First-principles data

r2SCAN+D3(BJ)-ATM run on RbH2SeI in Pmma finished: formation energy = -0.7 eV per atom
mBEEF run on ZrTiPdIn in P4mm finished: density of states within about 0.2 eV of the Fermi level = 0.921 states/eV per atom